ZnTe (P63/mmc) by AM05 => DOS near E$_F$ (about ±0.2 eV) 0.273 states/eV per atom, average Fermi velocity 5.473 10⁵ m/s, total energy per atom referenced to the zinc-blende (B3) structure 282.4 meV/atom
hcp Sn, pressure: 3 GPa by SevenNet-0 (machine-learned potential) => wavenumber of the lowest-lying optical phonon at the Brillouin zone centre (negative if imaginary) 34.81 cm-1